DFT results

crystal & case & theory & remark & ΔE$_{IS}$ vs. neutral site + HCl(g) [eV] & TS energy referenced to the separated reactants, neutral site and gas-phase HCl [eV] & final-state energy, E$_{FS}$, with the bare neutral site and HCl in the gas phase as the energy zero [eV] \\
\hline
oxygen vacancy close to the Si(001)–SiO$_{2}$ interface in structural model 2 & 1.4 Å into the Si from interface 1, total charge 0, reaction: Si-Si + HCl → Si-Cl + H-Si & HSE & one path at one site in one model; may include a change elsewhere in the stack; not checked against measurements & 0.14 & 1.68 & 0.22 \\
O vacancy near the interface of SiO$_{2}$ on Si$_{0.5}$Ge$_{0.5}$(001) strained to Si & 0.9 Å into the Si0.5Ge0.5 from interface 1, total charge 0, reaction: Si-Si + HCl → Si-Cl + H-Si & r²SCAN+rVV10 & one path at one site in one model; not checked against measurements & 0.29 & 0.80 & -1.01 \\